(2×1)-reconstructed Si0.5Ge0.5(100) surface with each dimer atom terminated by one chlorine atom, etch step (*Ge)SiCl3 + *Ge-Cl → *Ge-*Ge + SiCl4(g), where the two that stay were already bonded before the step (SiCl4 leaving, with a neighbour's Cl; once the site has reacted with 2 HCl), Si site with initial Si-Cl bond lengths of 2.03, 2.03 and 2.04 Å and Si-Ge of 2.43 Å, cleavage of the 2.43 Å bond, 1.22 nm² surface cell
functional: HSE06-D3(BJ)//r²SCAN+rVV10
remark: not checked against measurements; includes the strain of a crowded layer; one random arrangement of the alloy
reaction energy (to the separated products, at the best site found): 0.79 eV